Compound  Space group  Theory  Remark  Atomic volume [A^3/atom]
AlB3N4  Pmm2  rev-vdW-DF2  -  9.6
Co6PtMn  P4/mmm  PET-OMat-S (machine-learned potential)  not the ground state  11.8